{"formula": "In3NAs2", "sg": "P3m1", "case": "+1.5% uniaxial strain along [0001]", "xc": "DFT (PBEsol)", "mean transverse normal strain [%]": -0.442}
{"formula": "YPd5Ga", "sg": "P4/mmm", "xc": "DFT (r2SCAN)", "phonon resistivity ρph perpendicular to c at room temperature [μΩ-cm]": 8.883, "phonon-induced electrical resistivity in the c direction at room temperature [μΩ-cm]": 9.970, "electron-phonon coupling strength λ": 0.142, "mean free path of electrons at room temperature [nm]": 20.59}
{"formula": "cubic Be4Se3O", "sg": "P-43m, no. 215", "xc": "DFT (PBEsol)", "remark": "without LO-TO splitting", "ω_max(Γ) [cm⁻¹]": 646}
{"formula": "rhombohedral sodium azide", "xc": "MS-PBEl", "atomic volume [Å^3/atom]": 16}